LDA predicts that trigonal Pt<sub>2</sub>Se<sub>3</sub>Te (P3m1) has a D(E) averaged from about 0.2 eV below to about 0.2 eV above E<sub>F</sub> of 0.317 states/eV per atom.
N12-SX predicts that trigonal Al<sub>2</sub>NiPt<sub>3</sub>Y<sub>2</sub> (P3m1) has a computed band-gap energy of 0.00 eV.
r²SCAN gives tetragonal RuNiSrGe<sub>2</sub> (I-4m2) (+3% biaxial strain in the (001) plane, other dimensions held) a softest optical mode frequency at q = 0 (negative if unstable) of 112.0 1/cm.
GGA-PBEsol gives orthorhombic PtSrSiGe<sub>2</sub> (Fmm2) an atomic volume of 19.5 A^3/atom.